DFT results

According to HSE06, the Sn_Ga-Cu_Ga complex in zinc-blende GaAs (charge-state-specific ground-state geometry) has an ε(-1/0) − Ev of 0.27 eV, a pressure dependence of the (0/-1) level above EV, d(ET − EV)/dP of 1 meV/GPa and a d[EC − ε(0/-1)]/dP of 116 meV/GPa.

At the DD-RSH-CAM level, Sb_Ti in rhombohedral BaTiO3 (#160) (remark: this method missed its lab check) shows an ε(0/+1) − Ev of 3.78 eV and an Ec − ε(0/+1) of 1.41 eV.

According to r²SCAN+rVV10 on r²SCAN geometries, an extra Pt atom in hydrogenated amorphous silicon carbonitride (SiCN:H) with 39% H (mean over cells' lowest sites) (remark: not checked against measurements; the glass is a bond-switching model; charge or spin leaves the guest in some cells; inside a band) has an ε(+2/+3) − Ev of -1.18 eV.

According to r²SCAN with HSE06 band edges, Nb_In in ordered In0.25Al0.75P (#215) (ordered phase of the alloy) (remark: less sure for a partly filled d or f shell; the host's gap may be too narrow) has an ε(+1/+2) − Ev of 0.47 eV, an Ec − ε(+1/+2) of 1.93 eV, an ε(0/+1) − Ev of 1.02 eV and an Ec − ε(0/+1) of 1.38 eV.